Within r2SCAN, Ag2RhGa [P4/mmm] is found to have an Ag-4d N(E_F) per eV per Ag atom of 0.024, a Rh-4d N(E_F) per eV per Rh atom of 0.34, a Ga-4s N(E_F) per eV per Ga atom of 0.068 and a Ga-4p N(E_F) per eV per Ga atom of 0.20.
Within r2SCAN, Ba4CdIn [P4/mmm] is found to have an atomic volume of 48.0 Å³ per atom.
Within r2SCAN+SOC, SrMn2Ge2 [I4/mmm] is found to have a magnetocrystalline anisotropy coefficient of 0.60 MJ/m³ and a magnetocrystalline anisotropy energy of 0.19 meV per magnetic atom.
Within r2SCAN+rVV10, C24H30O18P6Tb2 [P-1] is found to have an atomic volume of 10.2 Å³ per atom.